Q: What does r2SCAN meta-GGA give for tetragonal RaFe2AsP (#107)?
A: The strain at the best match to Fe(001) that keeps its symmetry is 1.1 %, the smallest cell that fits Fe(001) within 2% is 16 Å² and the strain at the best simple match to Fe(001) is 1.1 %.

Task: estimate the r2SCAN meta-GGA result for tetragonal NdMnSiF (#129).
Answer: strain at the best match to Fe(001) that keeps its symmetry 2.0 %, smallest cell that fits Fe(001) within 2% 140 Å², strain at the best simple match to Fe(001) that keeps its symmetry 2.0 % and strain at the best simple match to Fe(001) 2.0 %

Task: estimate the r2SCAN meta-GGA result for tetragonal BaFeO2F (#123).
Answer: strain at the best match to Fe(001) that keeps its symmetry 1.9 %, smallest cell that fits Fe(001) within 2% 16 Å², strain at the best simple match to Fe(001) that keeps its symmetry 1.9 % and strain at the best simple match to Fe(001) 1.9 %

Q: What does r2SCAN meta-GGA give for tetragonal KMn4Ru2Te2 (#139)?
A: The strain at the best match to Fe(001) that keeps its symmetry is 0.9 %, the smallest cell that fits Fe(001) within 2% is 16 Å² and the strain at the best simple match to Fe(001) is 0.9 %.

Q: What does r2SCAN meta-GGA give for K2NiF4-type La2NiO4?
A: The strain at the best match to Fe(001) that keeps its symmetry is 4.6 %, the smallest cell that fits Fe(001) within 2% is 74 Å², the strain at the best simple match to Fe(001) that keeps its symmetry is 4.6 % and the strain at the best simple match to Fe(001) is 4.6 %.

Q: What does r2SCAN meta-GGA give for tetragonal CuCo3SnSe5 (#115)?
A: The strain at the best match to Fe(001) that keeps its symmetry is 2.8 %, the smallest cell that fits Fe(001) within 2% is 140 Å² and the strain at the best simple match to Fe(001) is 2.8 %.